## reaction 1/2 Rh(s) + H2O2(g) → 1/2 RhO2(s) + H2O(g)
RPBE//rev-vdW-DF2 results
remark: not checked against measurements
reaction energy (electronic): -2.05 eV
ΔG_rxn (200 °C, each gas at 1 bar): -1.92 eV
ΔG_rxn (300 °C, each gas at 1 bar): -1.89 eV
ΔG_rxn (400 °C, each gas at 1 bar): -1.86 eV

## amorphous InGaZnO4 with a low mass density of 5.24 g cm⁻³, In atom (bonded to 5 O; 3.68 Å from the defect) at an O vacancy (charge 0; the missing O was bonded to 1 Ga and 2 Zn; nearest metals Ga at 1.6 Å, Zn at 1.7 Å, Zn at 2.1 Å, Zn at 2.9 Å and Ga at 3.0 Å)
r2SCAN meta-GGA results
remark: such values missed their lab check, which had only other elements; a learned potential made the glass; includes a lasting rearrangement of the glass
¹¹⁵In NMR quadrupolar coupling parameter C_Q: 100 MHz
asymmetry parameter of the nuclear quadrupole interaction: 0.88

## cleavage of fluorine from surface-bound AlH2F, with AlH2 and F both staying adsorbed, on Al3Ti(110) terminated by aluminum
r2SCAN+rVV10//rev-vdW-DF2 results
remark: the same calculation in rev-vdW-DF2 missed its lab check
ETS − EIS, with the adsorbed reactant as initial state: 0.65 eV
ETS relative to the gas-phase reactant: -1.46 eV

## the reaction Zn(C2H5)2* → Zn(C2H5)* + C2H5* on Mo(110) precovered with 14.3 Zn per nm², 1.12 nm² cell
harmonic transition-state theory on RPBE//rev-vdW-DF2 results
remark: may be too fast, as any rise to the separated fragments isn't counted
log10 γ at 300 °C, γ = reaction probability per gas-surface collision: -8.9

## Cl in place of one Mo atom 4.6 Å below the Si-terminated hexagonal MoSi2(10-11) surface, Cl relaxes off the site
r2SCAN+rVV10 on rescaled rev-vdW-DF2 geometries results
remark: the same calculation in rev-vdW-DF2 missed its lab check on pure metals; a host atom moved far off its site
substitutional formation energy E_f (μ_Cl from gaseous HCl minus 1/2 H2, μ_Mo from bulk solid Mo): 5.78 eV

## the gas-phase dissociation Mo(NtBu)2(NMe2)2⁻ → Mo(NtBu)2(NMe2) + NMe2⁻
ωB97M-V//ωB97X-D3(BJ) results
remark: not checked against measurements
E_diss at 0 K: 3.16 eV

## substitutional Zn on Ru sites at the Σ3 (112)[1-10] STGB in CsCl-structured RuAl, 4.59 solute atoms/nm²
r2SCAN meta-GGA results
remark: the solute changed the boundary's structure
shortest Zn-Al contact: 2.57 Å
shortest Zn-Ru contact: 2.58 Å
Bader charge on the zinc solute: -0.18 e
grain boundary expansion relative to the clean boundary, measured along the boundary normal: 0.01 Å

## a-In-Zn-O (cation ratio In:Zn = 1:5), O atom (of a hydroxyl; neighbours Zn at 2.06 Å (which has 4 O), Zn at 2.07 Å (4 O), Zn at 2.09 Å (4 O); H at 0.970 Å; 0.97 Å from the defect) at interstitial H (charge +1; as a hydroxyl; nearest metals Zn at 2.4 Å, Zn at 2.5 Å, Zn at 2.5 Å, Zn at 2.6 Å and Zn at 2.7 Å)
LAK ΔSCF on r2SCAN geometries results
remark: a learned potential made the glass; includes a lasting rearrangement of the glass; without the cell's charged background, about 0.2 eV higher per unit of positive charge
O 1s chemical shift in binding energy, referenced to the average of all O sites in the defect-free film: 2.29 eV

## 3-layer stack of WSi2N4 in AbBcBbA CaAbAaC AbBcBbA stacking, atomic planes listed from the bottom, A/B/C for anions and a/b/c for cations
DFT-LDA results
remark: not checked against measurements
interlayer spacing between layers 1 and 2 from the bottom (nearest atomic planes): 3.000 Å
interlayer spacing between layers 2 and 3 from the bottom (nearest atomic planes): 3.000 Å

## CH2C(CH2)CCH on CsCl-type RuSi(110) terminated by both Ru and Si
rev-vdW-DF2 results
total net Bader charge summed over the adsorbate atoms: -2.13 e
ΔΦ upon adsorption (1 adsorbate per 0.97 nm²): -0.65 eV
highest unscaled harmonic adsorbate frequency ω_max: 3114 1/cm

## clean GaAs(001)-c(4×4)β, reaction GaCH3(g) → GaCH3* (adsorption of a growth species), 1.28 nm² cell
ωB97M-V//r2SCAN+rVV10 results
remark: not checked against measurements; includes a rearrangement of the surface
adsorbate binding energy Eb (negative if bound): -1.97 eV

## OH-terminated SiO2(101) (α-cristobalite, single silanols, 4.9 OH nm⁻²), etch step (*O)3SiH + HF(g) + H2O(g) → (*O)2SiHF + *OH + H2O(g) (HF breaking the Si-O back bond, with H2O as the proton's relay), A_cell = 1.63 nm²
r2SCAN+rVV10 results
remark: this method missed its lab check on barriers
E_act (adsorbed reactants → TS): 1.12 eV
transition-state energy relative to the separated reactants: -0.24 eV
backward barrier from the surface-bound products: 0.31 eV

## surface reaction CH3CH2C(O)CHCCC(ads) + O(ads) → CH3CHC(O)CHCCC(ads) + OH(ads) on Ir(211)
rev-vdW-DF2 results
remark: not checked against measurements
reaction energy relative to isolated adsorbed species, without coadsorbate interactions: -0.17 eV

## a-Al2O3 with an areal fluorine density of 7.2×10¹⁴ cm⁻², ligand transfer F* + Hhfac → hfac* + HF, which hands hfac to a top Al atom (originally bonded to 2 O and 2 F), 1.11 nm² slab cell
rev-vdW-DF2//r2SCAN+rVV10 results
remark: r2SCAN+rVV10 missed its lab check on barriers; a lower path may exist; one patch of a glass that a learned potential made; the barrier may be largely the molecule's release from another site; the surface is metastable, as it has a lower form
E(TS) − E(adsorbed state): 1.17 eV
transition-state energy relative to the separated reactants: -0.02 eV
backward barrier from the adsorbed product state: 0.44 eV

## t-phase ZrO2 (P42/nmc) with 3.12% Ba (cation-site basis) and 1.56% compensating O vacancies (O-site basis), epitaxial constraint: polar phase (111), biaxial strain +1%, orientation of lowest energy for this phase, 1 SQS, Zr31BaO63
DFT (PBEsol) results
remark: not checked against measurements; the tetragonal cell is distorted, and is tetragonal only on average
minimum pseudocubic lattice parameter: 5.107 Å
pseudocubic lattice parameter bpc, with apc ≤ bpc ≤ cpc: 5.128 Å
long-axis lattice parameter of the pseudocubic cell: 5.194 Å

## single N-for-O substitution in an amorphous oxide with cation composition In:Ga:Zn = 2:2:1, EF − E_CBM = 0, vs. ½N2 and ½O2
HISS results
remark: a learned potential made the glass; not checked against measurements, and a related check on crystals missed
σ of the defect formation energy E^f over all sampled sites for q = +1: 0.47 eV
σ of the defect formation energy E^f over all sampled sites for q = -1: 0.33 eV

## zinc-blende AlAs (F-43m), Li on Al's site
r2SCAN with HSE06 band edges results
remark: a further charge may be stable
maximum stable charge state: 0.00 e
lower limit of the stable charge states: -2 e

## amorphous InGaZnO_x (In/Ga/Zn molar ratio 1/1/2), In atom (neighbours O at 2.11, 2.12, 2.13, 2.21 and 2.32 Å; nearest metal Zn at 3.10 Å; 2.49 Å from the defect) at an O vacancy (charge +1; the missing O was bonded to 2 In and 2 Zn; nearest metals Zn at 1.8 Å, In at 2.2 Å, In at 2.5 Å, Zn at 2.6 Å and Ga at 3.3 Å)
r2SCAN meta-GGA results
remark: a learned potential made the glass; this form is never the stable one in HSE06
s contribution to the local spin moment in the PAW sphere: 0.013 electrons
atomic p spin population (PAW sphere): 0.008 electrons
atomic d spin population ρd within the PAW radius: 0.005 electrons

## the first transition state in the aqueous oxidation of the Si-Si bond of Si(OH)3-SiH3 (a cluster model of silicon) by H2O2, 4 further explicit waters, etchant at 1 mol/L, multistep oxidation; at this point: Si-O forms and H transfer
ωB97M-V/SMD//B3LYP-D4 results
Wiberg index of the scissile Si–Si bond to the leaving group: 0.85
partial charge on the central Si from IAO population analysis: 1.53 e
IAO partial charge of the leaving silicon atom: 0.26 e
Wiberg bond index of the forming Si–O bond: 0.36

## (100) HfF4 surface, reaction Hf* + 4 F* + H2(g) → Hf vacancy + HfHF3(g) + HF(g) at a top Hf atom (originally bonded to 6 F), 1.52 nm² slab cell
RPBE//r2SCAN+rVV10 results
remark: r2SCAN+rVV10 missed its lab check on which materials etch
overall ΔE per removed atom: 2.79 eV

## amorphous Si3N4 with 4.3 NH2 and 4.3 NH per nm², carrying the product of Mo(PhEt)2 → Mo(PhEt)* + PhEt, H2 adsorbed, 1.16 nm² supercell, gas pressure 10 Pa
transition-state theory on optB88-vdW//r2SCAN+rVV10 results
remark: not checked against measurements; one patch of a glass that a learned potential made; the precursor's own reaction is doubtful; the slab has a lower form
log10 of the equilibrium fractional coverage by the intact molecule at 250 °C, ignoring reactions: -7.5

## cobalt monosilicide (P213, no. 198), cobalt self-interstitial
r2SCAN meta-GGA results
remark: not checked against measurements
effective defect formation energy in the stoichiometric compound at 300 °C: 4.47 eV

## P21/c monoclinic phase of Hf0.5Zr0.5O2 with Dy dopants at 6.25% of cation sites and charge-neutralizing O vacancies at 1.56% of sites, stress-free, Hf15Zr15Dy2O63 SQS supercell, one configuration
HSE06 on r2SCAN+rVV10 geometries results
remark: not checked against measurements; 4f levels left out
top of the occupied states relative to that of the polar Pca2_1 phase, anion-aligned: 0.05 eV
conduction band minimum relative to that of the polar Pca21 phase (aligned at the anions): 0.43 eV

## gaseous MoHF4⁻, triplet, anion of: tetrafluorohydridomolybdenum
ωB97X-D3(BJ) results
zero-point energy EZP: 0.389 eV
harmonic wavenumber of the lowest-frequency vibration: 126 1/cm
highest harmonic frequency ω_max: 2001 1/cm